Calculated properties

Compound  Symmetry  Case  Functional  Remark  Result  experimental value
isolated Ag⁰–Hf⁰ atom pair  -  lowest state found, referenced to the free atoms  scalar-relativistic LDA  not checked against measurements  pair interaction energy at an interatomic distance of 0.4 Å 7598.3 eV; pair interaction energy at an interatomic distance of 0.45 Å 5254.7 eV; pair interaction energy at an interatomic distance of 0.5 Å 3694.7 eV; pair interaction energy at an interatomic distance of 0.6 Å 1973.5 eV; pair interaction energy at an interatomic distance of 0.7 Å 1122.4 eV; pair interaction energy at an interatomic distance of 0.8 Å 651.8 eV  -
W(110) slab with adsorbed atomic N  -  -  rev-vdW-DF2  -  q$_{ads}$ (Bader) -1.29 e; adsorption-induced work function change at a coverage of one adsorbate per 1.14 nm² 0.06 eV; highest adsorbate normal-mode frequency (harmonic approximation) 566 1/cm  -
substitutional Mo on the Ti site in amorphous Ru$_{50}$Ti$_{50}$  -  avg. over sites  r2SCAN  not checked against measurements; a learned potential made the glass; only 1 site gave a value  energy of substitution with Mo and Ti chemical potentials taken from the bulk elements 1.17 eV  -
monoclinic HfO2  P21/c  N on O's site, charge -1, on the O site with 4 Hf at 2.14 to 2.25 Å, atom: O with 3 Hf at 2.02 to 2.15 Å and 1 N at 2.57 Å, 2.6 Å from the defect  r2SCAN  -  net Bader charge on O in the ground state -1.29 e; change in O Bader charge relative to the perfect crystal 0.00 e  -
product complex of the gas-phase silylation Ni(acac)2 + SiH4 → Ni(SiH3)(acac) + Hacac  -  triplet; Hacac: acetylacetone (enol), acac: acetylacetonate  ωB97X-D3(BJ)  -  overall charge on the first reactant's atoms by Hirshfeld (stockholder) partitioning 0.08 e; sum of atomic spin populations over the first reactant 1.80  -
(101)-oriented α-cristobalite SiO$_{2}$ with a single-silanol surface concentration of 4.9 × 10¹⁴ cm⁻²  -  surface O atom (bonded to H and Si, and to Hf of the adsorbate; level with the adsorbate-free surface's top heavy atom) beside reacted Hf(OiPr)4 (turned into C12H29HfO4 (with H from the slab, on O)), adsorbate coverage of 0.61 per nm²  r2SCAN ΔSCF on r2SCAN+rVV10 geometries  its lab check passed, but had no case like this; other products may be lower  O 1s XPS peak position on a binding-energy scale zeroed at the adsorbate-free surface's vacuum level and calibrated with one measured line 538.81 eV; O 1s core-level shift with respect to the substrate line 0.84 eV; initial-state contribution to the O 1s core-level shift relative to the substrate peak 0.73 eV; final-state relaxation term in BE(O 1s) − BE(substrate O 1s) 0.11 eV  -
the gas-phase dissociative ionization e⁻ + IrF5 → IrF4⁺ + F + 2 e⁻  -  -  r2SCAN-D4//ωB97X-D3(BJ)  not checked against measurements; a ground state's spin is unsure  thermochemical threshold E$_{th}$(0 K) 13.79 eV  -
V_O+H complex in a-GaZnO with Ga:Zn = 2:1  -  defect charge -1, H bridging Ga and Zn at 1.61 and 1.87 Å respectively, H to nearest O 2.43 Å  r2SCAN  a learned potential made the glass; this method's wavenumbers just missed their lab check  ω$_{max}$ of H (harmonic) 1784 1/cm; H Bader charge -0.46 e  -
F_O in a-InGaZnO$_{4}$  -  O site with Ga–O = 1.92 Å and Zn–O = 1.94, 1.99, 2.06 Å before defect formation  DD-PBE0  a learned potential made the glass; not checked against measurements; one site in one model  ΔE for filling V_O with ½F$_{2}$ (q = 0 → +1, E$_{F}$ = E$_{CBM}$, negative if favorable) -3.98 eV; ΔE for filling V_O with ½F$_{2}$ (q = +2 → +1, E$_{F}$ = E$_{CBM}$, negative if favorable) -5.27 eV  -
gaseous SiH3(nBu)  -  name: butylsilane  ωB97X-D3(BJ)  -  zero-point vibrational energy (ZPVE) 4.035 eV  -
a single Mo adatom on Al(110)  -  -  transition-state theory on r2SCAN+rVV10  this method missed its lab check on barriers; the adatom is metastable, as it's lower once it enters or rearranges the surface; the prefactor is assumed, and may be tenfold off; only a scale, as the barrier is under 3 kT  rate constant k$_{ex}$(250 °C) per path for exchange with a surface atom 2.5e+11 s⁻¹; rate constant k$_{ex}$(400 °C) per path for exchange with a surface atom 4.8e+11 s⁻¹  -
oxygen vacancy in amorphous indium–gallium–zinc oxide (In:Ga:Zn atomic ratio 1:4:1)  -  E$_{F}$ at CBM, ½O$_{2}$ as reference state, 174-atom structure no. 1  HSE06  a learned potential made the glass; not checked against measurements  site-minimum formation energy, charge +2 2.09 eV  -
reaction Mo((CH3)3CN)2Cl* → Mo((CH3)3CN)2* + Cl* on Mo(110)  -  -  harmonic transition-state theory on rev-vdW-DF2  this method missed its lab check on barriers; a ligand is bound by another atom than usual; the barrier may be too low, as DFT didn't follow the whole path  base-10 logarithm of the per-site reverse rate constant in s⁻¹ at 300 °C and unit coverages 2.7  -
Pd$_{3}$Bi$_{2}$Se$_{2}$  C2/m  crystal structure from r²SCAN, lattice constants ordered c < b < a  r2SCAN + Boltzmann transport with a constant relaxation time  this method missed its lab check on Hall coefficients for a constant mean free path; the mean Hall coefficient's sign depends on the scattering that is assumed  ordinary R$_{H}$ at 295 K (low-field limit, directional average, negative if electron-like) 3.12 ×10⁻¹⁰ m³/C  -
pristine TiN (100) facet  -  Ru atom (bonded to 4 O, and to N of the surface) of intact adsorbed RuO4, adsorbate coverage of 0.86 per nm²  r2SCAN+rVV10  partly dissociated, with a bond stretched by over 18%  bond length d(Ru-O) 2.05 Å; length of the Ru-N bond to the substrate 1.98 Å; height above the topmost non-hydrogen atom of the adsorbate-free surface 1.9 Å  -
glassy Ta$_{2}$O$_{5}$  -  reaction Ta-O + H2O → Ta-OH + H-O of one molecule with one Ta-O bond, attack at the Ta of one TaO6 unit, 1.92 Å bond picked for low final-state energy, leaving O shared by 2 Ta with a bridging angle of 143°  r2SCAN+rVV10  a learned potential made the glass; other bonds change too  ΔZPE of the pre-reaction complex (vs. free molecule + bare glass) 0.13 eV  -
monoclinic ZrO2  P21/c  Co on Zr's site, net spin 5 μB at charge +2 and 4 μB at charge +1  HSE06  the same atoms are lower as another defect; the spin is unsure; the host also self-traps holes; from an extrapolated curve; such barriers missed their lab check, and real ones can be far lower  Marcus activation energy for hole capture by the defect in charge state +1 0.10 eV  -
gaseous Ir(SiH3)(CO)  -  name: carbonyl(silyl)iridium  r2SCAN-D4//ωB97X-D3(BJ)  not checked against measurements; includes a large, rough spin-orbit shift  adiabatic electron affinity (EA_a) 1.99 eV  -
capacitor at V = 0 (film: wurtzite Ga$_{0.67}$Sc$_{0.33}$N (0001), both electrodes: TiN (111) with N termination)  -  thickness = 8 cation planes, lower-concentration cation in ordered zigzag chains, misfit strain applied to the rock-salt TiN electrodes, abrupt interfaces and a single domain assumed  PBEsol with a finer k-mesh on r2SCAN+rVV10 geometries  the same calculation in HSE06 missed its lab check  electron barrier Φ$_{e}$ at the interface with negative bound polarization charge 2.49 eV; Φ$_{n}$ (P pointing toward the interface) 1.93 eV; hole barrier height for polarization directed away from the interface 0.51 eV; E$_{F}$ − E$_{V}$ at the interface that the polarisation points towards 1.08 eV  -
an isolated pair of neutral Zn and Re atoms  -  lowest electronic state found, head-on collision, by centre-of-mass energy  scalar-relativistic Hartree-Fock  not checked against measurements  closest-approach distance at 300 eV 0.876 Å; closest-approach distance at 1000 eV 0.657 Å; closest-approach distance at 3000 eV 0.4827 Å  -
the aqueous cleavage of the Si-F bond of Si(OH)2F-F by OH⁻  -  3 further explicit waters, etchant at 1 mol/L, associative path  ωB97M-V/SMD//B3LYP-D4  this method missed its lab check  overall free-energy barrier ΔG‡ (25 °C, largest climb from the reactants or any earlier minimum) 54.1 kJ mol⁻¹; log10 of the per-bond transition state theory rate in s⁻¹ at 25 °C in 1 M etchant 3.3; base-10 logarithm of the second-order rate constant per bond in L/(mol·s) from the Eyring equation at 25 °C and infinite dilution 9.6  -
amorphous TiO$_{2}$ with 4.1 OH per 100 Å² of surface  -  tetrakis(dimethylamido)molybdenum adsorbed, surface cell area 1.46 nm²  HSE06-D3(BJ)//r2SCAN+rVV10  not checked against measurements; an electron probably moves on adsorption; one patch of a glass that a learned potential made  molecular E$_{ads}$, negative for exothermic adsorption -2.51 eV  -
gas-phase ion-pair dissociation e⁻ + CH$_{2}$FCHF$_{2}$ → CHF$_{2}$CH$_{2}$⁺ (rearranged) + F⁻ + e⁻  -  parent molecule: 1,1,2-trifluoroethane  CCSD(T)//ωB97X-D3(BJ)  not checked against measurements  thermochemical threshold E$_{th}$(0 K) 9.00 eV  -
Hf$_{4}$Al$_{3}$  P6/mmm  cell and coordinates from the r²SCAN meta-GGA  LAK + Boltzmann transport with a constant mean free path  the same calculation in r2SCAN missed its lab check; the mean Hall coefficient's sign depends on the scattering that is assumed; so anisotropic that a polycrystal's value can lie far from the mean  1/(e·abs(mean R$_{H}$)) at 295 K 1.12 ×10²² cm⁻³; μ$_{Hall}$/ℓ (T = 295 K, MFP ℓ in nm) 2.36 cm²/(V s)  -
diamond-cubic Ge  Fd-3m  Fe on Ge's site, net spin 5 μB at charge -1 and 4 μB at charge -2  HSE06  -  (2−/−) charge transition level above the VBM 0.49 eV; (2−/−) charge transition level below the CBM 0.30 eV  Ge (Fd-3m): defect level above the valence band 0.34 eV (for Fe, double acceptor, first ionization level), defect level below the conduction band 0.27 eV (for Fe, double acceptor, A2- state, resistivity)
beta-Ga$_{2}$O$_{3}$  -  iridium at the gallium position, Wyckoff letter i, multiplicity 4, first shell of 6 O, mean neighbour distance 2.00 Å, atoms exchanged with the pure elements  HSE06  a hybrid suits this metal reservoir poorly; not checked against measurements  defect formation enthalpy with the Fermi energy at midgap 3.28 eV; lowest-formation-energy charge state at midgap 1 e; ΔE$_{f}$(q = +2) with the Fermi energy at the VBM 0.11 eV; ΔE$_{f}$(q = +1) with the Fermi energy at the VBM 1.17 eV; ΔE$_{f}$(q = 0) with the Fermi energy at the VBM 3.49 eV  -
an extra Li atom in amorphous MgAl2O4  -  charge +1, mean over cells  r2SCAN  a learned potential made the glass  Bader net charge q$_{B}$ of Li at the top of the migration barrier 0.90 e; total magnetisation at the diffusion saddle point 0 μ_B; d$_{NN}$(Li) at the migration transition state 1.94 Å; elastic strain energy of the glass network at the migration transition state 1.25 eV  -
C15 ScIr$_{2}$  Fd$\bar{3}$m  cell and coordinates from the r²SCAN meta-GGA  r2SCAN + Boltzmann transport with a constant relaxation time  this method missed its lab check on Hall coefficients for a constant mean free path; the lattice has imaginary phonons at 295 K in one or more functionals; the mean Hall coefficient's sign depends on the scattering that is assumed  295 K ordinary Hall coeff. (low field, − for electrons, + for holes) -5.47 ×10⁻¹⁰ m³/C  -
clean Ru(0001)  -  full inhibitor layer of ethanethiol (bound by EtSH → C2H5S* + ½ H2), lateral cell area 1.57 nm², 6.3 molecules per square nanometre  r2SCAN+rVV10  -  work function (WF) 2.91 eV  -
180° domain wall on (010) in ferroelectric orthorhombic Pca2_1 HfO$_{2}$ with Zr substituted for Hf at the wall  -  with the tetragonal pattern reversed and the polar layers in register, which is locally Pbca, at +1% biaxial strain across the polar axis, charge 0, defect at (0, 0, 0) of the non-polar parent's cell, one defect per 53 Å² of wall, wall moving with oxygen crossing the cation plane  r2SCAN on r2SCAN+rVV10 geometries  not checked against measurements  energy barrier for the DW to step through the point defect, easy direction of motion 0.900 eV; domain-wall step barrier through the defect, harder direction 0.905 eV; maximum cumulative energy rise as the domain wall passes the defect, easier direction 0.904 eV; largest overall uphill energy for the domain wall to get past the defect, harder of the two directions 0.905 eV; E$_{b}$ of the pristine domain wall (same wall area) 0.898 eV  -
the reaction W(CH3)6(g) + 2 SiH4(g) → WSi2(s) + 4 H2(g) + 6 CH3(g)  -  -  rev-vdW-DF2  this method missed its lab check, putting depositions too far uphill  electronic reaction energy ΔE$_{r}$ 6.17 eV; thermodynamic driving force as ΔG of reaction at 200 °C, each gas at 1 bar 0.86 eV; thermodynamic driving force as ΔG of reaction at 300 °C, each gas at 1 bar -0.10 eV; thermodynamic driving force as ΔG of reaction at 400 °C, each gas at 1 bar -1.06 eV  -
TS3 structure on the aqueous-phase pathway for Si–Ge scission of SiH(GeH$_{3}$)F-GeH$_{3}$ (a molecular model of SiGe) by the HF$_{2}$⁻ anion  -  3 further explicit waters, etchant at 1 mol/L, associative path; at this point: Si-F forms and H transfer  ωB97M-V/SMD//B3LYP-D4  -  net atomic charge of the silicon centre from intrinsic atomic orbitals 1.34 e; IAO partial charge of the leaving germanium atom -0.38 e; Wiberg index for the partially formed Si-F bond 0.14  -